Calculated properties

the gas-phase dissociative ionization e⁻ + Ir(thd)(CO) → Ir(thd)⁺ + CO + 2 e⁻, thd: 2,2,6,6-tetramethyl-3,5-heptanedionato by ωB97M-V//ωB97X-D3(BJ) (remark: not checked against measurements; far from the other functionals) → 0 K thermochemical threshold energy 9.49 eV
gas-phase dissociative electron attachment e⁻ + AlCl2(OPh) → AlCl2 + OPh⁻ by ωB97M-V//ωB97X-D3(BJ) (remark: not checked against measurements) → 0 K thermochemical threshold energy 1.94 eV
gas-phase dissociative ionization e⁻ + PhSH → C6H5S (SMILES [S]c1ccccc1) + H⁺ + 2 e⁻, parent molecule: benzenethiol by PBE0-D3(BJ)//ωB97X-D3(BJ) (remark: not checked against measurements) → 0 K thermochemical threshold energy 16.90 eV
gas-phase dissociative ionization e⁻ + SiMe(NMe2)3 → SiMe(NMe2)2 + NMe2⁺ + 2 e⁻ by r²SCAN-D4//ωB97X-D3(BJ) (remark: not checked against measurements; a ground state's spin is unsure; the ion is taken intact, though it has a lower isomer) → 0 K thermochemical threshold energy 12.40 eV
gas-phase ion-pair process e⁻ + GeCl3(NCO) → GeCl3⁺ + NCO⁻ + e⁻ by B2GP-PLYP-D3(BJ)//ωB97X-D3(BJ) (remark: not checked against measurements) → 0 K thermochemical threshold energy 8.90 eV
the gas-phase dissociative ionization e⁻ + IrOCl2 → IrCl2 + O⁺ + 2 e⁻ by r²SCAN-D4//ωB97X-D3(BJ) (remark: not checked against measurements) → 0 K thermochemical threshold energy 18.34 eV
gas-phase reaction e + GeHBr3 → GeBr3 + H⁺ + 2e by PBE0-D3(BJ)//ωB97X-D3(BJ) (remark: not checked against measurements) → 0 K thermochemical threshold energy 16.63 eV
the gas-phase dissociative ionization e⁻ + SiMe2(NC4H8) → SiMe(NC4H8) + CH3⁺ + 2 e⁻, ligand: pyrrolidino by PBE0-D3(BJ)//ωB97X-D3(BJ) (remark: not checked against measurements) → 0 K thermochemical threshold energy 12.16 eV